Computed values

## Cu(111) (clean surface), ordered monolayer of the phosphonic acid C18H39O3P (R-PO(OH)2 → RPO3H* + ½ H2, R = octadecyl), grafting density 4.55 molecules/nm², 1 per simulation cell
optB88-vdW on rev-vdW-DF2 geometries results
remark: not checked against measurements; noisy by about 0.05 eV
substrate workfunction (WF) before SAM deposition: 5.08 eV